Calculated properties

As2Nb5P4Ta [Cm], neutral niobium-site vacancy (site 3 of 5), supercell of 36 atoms by HSE06 → electronic density of states near the Fermi level (within about 0.4 eV) 0.298 states/eV per atom
Ga2MgPt2 [Pmmn] by WC → electronic density of states near the Fermi level (within about 0.4 eV) 0.341 states/eV per atom
Y4AsSe3 [I4/mmm], P substituting for Se (site 1 of 2), 1 in 12 by r²SCAN → electronic density of states near the Fermi level (within about 0.4 eV) 0.391 states/eV per atom
Nb14SnZn [P4/mmm], neutral niobium-site vacancy (site 3 of 5), supercell of 32 atoms by r²SCAN+D3(BJ)-ATM → electronic density of states near the Fermi level (within about 0.4 eV) 0.883 states/eV per atom
BCo6Ti2 [Fm-3m], ruthenium at the cobalt position, 1 out of 24 by PBEsol → electronic density of states near the Fermi level (within about 0.4 eV) 0.800 states/eV per atom, net spin magnetic moment per cell 0.000 Bohr magnetons, maximum site-projected spin moment 0.000 Bohr magnetons
Au12CdMg19 [P312] by optB88-vdW (remark: doubtful) → electronic density of states near the Fermi level (within about 0.4 eV) 0.304 states/eV per atom
N8Sc5Ti3 [R-3m], neutral titanium-on-scandium antisite defect (site 3 of 3), supercell of 32 atoms by HSE06 → electronic density of states near the Fermi level (within about 0.4 eV) 0.219 states/eV per atom
ScPt6In [P4/mmm] by PBEsol → electronic density of states near the Fermi level (within about 0.4 eV) 0.591 states/eV per atom
AuIn2La3Mg3 [P31m], neutral indium-site vacancy, supercell of 27 atoms by optB86b-vdW → electronic density of states near the Fermi level (within about 0.4 eV) 0.866 states/eV per atom
MgRh4Ge6 [I-42m] by HSE06 → electronic density of states near the Fermi level (within about 0.4 eV) 0.156 states/eV per atom
C5GeSi6 [Pm], phosphorus at the carbon position (site 5 of 5), doped with 10% phosphorus by r²SCAN → electronic density of states near the Fermi level (within about 0.4 eV) 0.113 states/eV per atom
Al4La2Pt3Sn [P-4m2], neutral aluminum-on-platinum antisite defect (4-fold site), supercell of 30 atoms by optPBE-vdW → electronic density of states near the Fermi level (within about 0.4 eV) 0.551 states/eV per atom